{"formula": "ErMn₂Si₂", "sg": "I4/mmm, #139", "case": "substitutional La impurity at the Er site, site fraction 1/5", "xc": "GGA-PBEsol", "substitutional energy [eV]": 0.28}
{"formula": "BaCaZn", "sg": "I4mm, #107", "xc": "optB86b-vdW", "remark": "doubtful: it includes the strain energy of another functional's geometry", "formation energy from the elements [eV atom⁻¹]": -0.16}
{"formula": "V₂O₃", "sg": "R-3, #148", "xc": "GGA-PBEsol", "average DOS within approximately ±0.2 eV of the Fermi level [states/eV per atom]": 0.685, "spin polarization around the Fermi energy [%]": 33.72, "largest local magnetic moment (spin contribution) [μ_B]": 1.327, "measured": "V2O3 (monoclinic, C2/c): ordered moment 1.25 μB (for V, antiferromagnetic phase)"}
{"formula": "KLaFe₂O₆", "sg": "P4/mmm, #123", "case": "neutral vacant La site, periodic cell with 40 atoms", "xc": "HSE06 hybrid DFT", "remark": "doubtful", "total magnetization of the cell [μ_B]": 29.01}